Calculations on hexagonal MnFeP (P6̄2m) with LDA (remark: doubtful: it includes the strain energy of another functional's geometry) yield a heat of formation of -0.56 eV per atom.
With r2SCAN, we obtain for the (110) surface of rock-salt InP (Fm-3m) (9.8 Å film) a density of states within about 0.2 eV of the Fermi energy of 0.468 states/eV per atom.
Calculations on orthorhombic Cu₂GeSe₃(0 1 0) surface (d_slab = 17.8 Å) with PBE yield a work function of 4.81 eV.
Calculations on an isolated sheet of rhombohedral InGaSeTe (R3m) (layer number N = 1) with revPBE+D3(BJ) (remark: doubtful: it includes the strain energy of another functional's geometry) yield a heat of formation of -0.24 eV per atom.
With rev-vdW-DF2, we obtain for orthorhombic WMo(1 0 0) surface (Cmmm) (d_slab = 6.4 Å) a density of states within about 0.2 eV of the Fermi energy of 1.285 states/eV per atom.
Calculations on monoclinic HfSiN₂O (Cm) with PBE yield a mean separation ⟨d⟩ between hafnium and its 4 closest neighbors of 2.065 Å.
Calculations on a tantalum-for-molybdenum substitution (Ta_Mo) in rhombohedral MoSiC₂ (R3m) (with 25% tantalum) with PBE yield a lattice parameter a of 3.138 Å, a lattice constant c of 16.75 Å, a mean dopant–neighbour distance over the 4 closest atoms of 2.114 Å and a per-atom volume change ΔV/V0 of 1.428 %.
With RPBE, we obtain for a tin-for-gallium substitution (Sn_Ga) in rhombohedral InGaZnO₄ (R3m) (1/4 substitution) (remark: doubtful: it includes the strain energy of another functional's geometry) a substitution energy E_sub of 1.59 eV.